First-principles data

clean (111) facet of Cu, reaction TiBr4 → TiBr3* + Br*, surface cell area 0.88 nm² / r2SCAN+rVV10 (remark: this method missed its lab check on barriers; a lower path may exist; a structure isn't fully relaxed) / E_a from the adsorbed state: 0.13 eV / E_TS relative to the separated reactants: -1.84 eV
otherwise H-passivated Si(001)-2×1 surface, reaction AsH3(g) → AsH2* + H* (dissociative adsorption) at the two atoms of one dimer (bare Si and bare Si), 2.36 nm² supercell / HSE06-D3(BJ)//r2SCAN+rVV10 (remark: r2SCAN+rVV10 missed its lab check on barriers) / activation barrier from the adsorbed state: 0.52 eV / E_TS relative to separated reactants: -0.48 eV / reverse barrier: 2.25 eV
Ge(001)-(2×1):Cl, reaction Si (second layer) + Ge (top layer) → Si (top layer) + Ge (second layer) (direct exchange between the top two layers; the two bonded atoms swap places directly, with no adatom or vacancy to help), 2.56 nm² supercell / HSE06-D3(BJ)//r2SCAN+rVV10 (remark: not checked against measurements) / activation barrier: 2.66 eV / reverse barrier: 3.03 eV
amorphous HfO₂ surface with an OH density of 6.7 nm⁻², reaction O-H* + SiMe2(nBu)(NMe2) → O-SiMe2(nBu)* + HNMe2 (SiMe2(nBu)(NMe2) = butyl(dimethylamino)dimethylsilane), surface cell area 1.19 nm² / r2SCAN+rVV10 (remark: this method missed its lab check on barriers; crowded by its periodic images; one patch of a glass that a learned potential made) / E_a from the adsorbed state: 1.09 eV
amorphous Al₂O₃ surface with an OH density of 7.2 nm⁻², reaction O-H* + Ru(EtCp)2 → O-Ru(EtCp)* + EtCpH (Ru(EtCp)2 = bis(ethylcyclopentadienyl)ruthenium) at a full inhibitor layer of aniline (bound by aniline + OH* → C6H6N* + H2O; 4.5 per nm²), less one molecule per cell,, surface cell area 1.11 nm² / r2SCAN+rVV10 (remark: not checked against measurements; a surface atom is drawn up, over an unknown barrier; crowded by its periodic images; from a constrained structure, not a true saddle; one patch of a glass that a learned potential made; the slab has a lower form) / E_a from the adsorbed state: 4.76 eV
SiO₂(101) surface (α-cristobalite) bearing 4.9 OH/nm² as single silanols, reaction O-H* + Hf(MeCp)2Me(OMe) → O-Hf(MeCp)2(OMe)* + CH4 (first ligand exchange), 1.63 nm² supercell / r2SCAN+rVV10 (remark: this method missed its lab check on barriers; a higher saddle may lie on the way) / activation barrier from the adsorbed state: 1.02 eV / E_TS relative to separated reactants: -0.18 eV / reverse barrier from the adsorbed products: 2.41 eV / overall activation energy, largest rise from any state to a later one, with desorption included: 1.02 eV
Ge(100)-(2×1):H with one H per dimer atom, etch step (*Ge)2(*GeH)GeH + NH3(g) → (*Ge)(*GeH)GeH(NH2) + *GeH (NH3 breaking the Ge-Ge back bond), cell area 1.28 nm² / RPBE//r2SCAN+rVV10 (remark: r2SCAN+rVV10 missed its lab check on barriers) / energy barrier from the adsorbed reactants to the transition state: 1.73 eV / TS energy relative to isolated reactants: 1.86 eV / reverse barrier: 0.50 eV / overall energy barrier (largest rise from any state to a later one): 1.86 eV
β-Si3N4(0001) with 6.0 OH and 6.0 NH per nm², reaction Ru(tmm)(CO)3 → Ru(tmm)(CO)2* + CO (Ru(tmm)(CO)3 = tricarbonyl(trimethylenemethane)ruthenium), 1.50 nm² cell / HSE06-D3(BJ)//r2SCAN+rVV10 (remark: r2SCAN+rVV10 missed its lab check on barriers; the slab has a lower form) / E_a from the adsorbed state: 1.77 eV / E_TS relative to the separated reactants: 1.14 eV
clean (0001) facet of Co, reaction SiMe2(NMe2)2 → SiMe2(NMe2)* + NMe2* (SiMe2(NMe2)2 = bis(dimethylamino)dimethylsilane), surface cell area 0.84 nm² / optB88-vdW//r2SCAN+rVV10 (remark: r2SCAN+rVV10 missed its lab check on barriers; crowded by its periodic images) / E_a from the adsorbed state: 0.96 eV / E_TS relative to the separated reactants: -0.28 eV
otherwise clean Si(001)-2×1, with one P atom just under the site, reaction H* + H* → H2(g) (recombinative desorption) at the two atoms of one dimer (Si-H and Si-H), 2.36 nm² cell / rev-vdW-DF2//r2SCAN+rVV10 (remark: r2SCAN+rVV10 missed its lab check on barriers) / activation barrier: 2.46 eV / reverse barrier from the adsorbed products: 0.71 eV
hydrogenated amorphous silicon nitride (SiN:H) with 20% H (modelled as Si44N62H26), reaction Si-N + CH3OH → Si-OCH3 + H-N of one molecule with one Si-N bond, at one 1.76 Å bond picked as typical, with the attacked Si bonded to 4 N, and the leaving N to 3 Si at angles of 120° and 122° to the bond / PBE0-D3(BJ) on r2SCAN+rVV10 geometries (remark: barely checked against measurements; the glass is a bond-switching model; other bonds change too; probably about 0.2 eV too low, to judge by coupled cluster on molecules; the highest of 2 saddles; the attacked bond doesn't fully break; a higher saddle may lie on the way) / activation barrier ΔE‡ referenced to the molecule's most stable precursor state at the bond: 2.51 eV
clean (110) facet of Mo, reaction SiMe3Cl → SiMe3* + Cl* (SiMe3Cl = chlorotrimethylsilane), surface cell area 1.12 nm² / r2SCAN+rVV10 (remark: this method missed its lab check on barriers) / E_a from the adsorbed state: 0.37 eV / E_TS relative to the separated reactants: -0.42 eV
clean (0001) facet of Ru, reaction EtOH → OEt* + H* (by O-H scission; EtOH = ethanol), surface cell area 1.01 nm² / rev-vdW-DF2//r2SCAN+rVV10 (remark: r2SCAN+rVV10 missed its lab check on barriers) / E_a from the adsorbed state: 0.72 eV / E_TS relative to the separated reactants: -0.09 eV
clean TiN(100), reaction C2H3O2* → CH3* + CO2 at a full inhibitor layer of acetic acid (bound by AcOH → C2H3O2* + ½ H2; 5.6 per nm²), surface cell area 1.78 nm² / optB88-vdW//r2SCAN+rVV10 (remark: r2SCAN+rVV10 missed its lab check on layers' densities and losses; a higher saddle may lie on the way) / activation energy: 2.53 eV
adsorbate-free anatase TiO₂(101), etch step HF(g) → F (on 1 Ti) + H (on 1 O) (HF splitting its H-F bond, starting over Ti and O), 1.16 nm² supercell / HSE06-D3(BJ)//r2SCAN+rVV10 (remark: not checked against measurements) / intrinsic activation energy (relative to the adsorbed reactant): 0.24 eV / transition state energy with respect to the separated reactants: -0.32 eV / reverse barrier: 0.76 eV
GaN(0001), with three F for every four top Ga atoms, etch step *GaF2 + *N + HF(g) + HF(g) → *GaF2-F + *N-H + HF(g) (HF splitting its H-F bond over GaF2 and N, with a second HF as the proton's relay), 1.05 nm² supercell / r2SCAN+rVV10 (remark: not checked against measurements; a barrierless path may exist; a higher saddle may lie on the way; the polar slab has an unscreened field; the saddle covers only a later part of the step) / intrinsic activation energy (relative to the adsorbed reactant): 2.24 eV / transition state energy with respect to the separated reactants: -0.36 eV
amorphous SiBCN network in which 8% of the atoms are hydrogen (simulation cell Si₂₈B₂₄N₅₄C₈H₁₀), reaction Si-N + H2O → Si-OH + H-N of one molecule with one Si-N bond, one representative reaction site, r(Si–N) = 1.72 Å, first shell of attacked Si: 3 N + 1 C, of leaving N: 1 B + 2 Si, at 108° and 117° from the N–Si bond / rev-vdW-DF2 on r2SCAN+rVV10 geometries (remark: barely checked against measurements; the glass is a bond-switching model; other bonds change too; this glass's gap and easiest reactions may be those of defects; probably about 0.2 eV too low, to judge by coupled cluster on molecules; includes the molecule's move from another atom, where it may react more easily; the attacked bond doesn't fully break) / activation barrier ΔE‡ referenced to the molecule's most stable precursor state at the bond: 1.22 eV
ZrO₂(001) (monoclinic phase, bare surface), etch step *Zr + *OH + HF(g) → *Zr-F + H2O(g) (HF turning OH into H2O; once the site has reacted with 1 HF), 1.07 nm² supercell / r2SCAN+rVV10 (remark: not checked against measurements; a barrierless path may exist; a lower path may exist; the surface is metastable, as it has a lower form) / intrinsic activation energy (relative to the adsorbed reactant): 0.61 eV / transition state energy with respect to the separated reactants: -0.32 eV / reverse barrier from the adsorbed products: 0.78 eV